Simulation summary

r2SCAN+rVV10 predicts that one Ne atom in amorphous MgAl2O4 network (at one cell's bottleneck, in a ring of 2 Al, 2 Mg and 4 O atoms, centred 1.86 Å from the nearest atom of the undisturbed glass, closest contact Ne to Al 2.13 Å, at the transition state) (remark: a learned potential made the glass) has a highest harmonic vibrational wavenumber of the guest in the rigid glass of 450 cm-1 and a 2nd highest harmonic vibrational wavenumber of the guest in the rigid glass of 350 cm-1.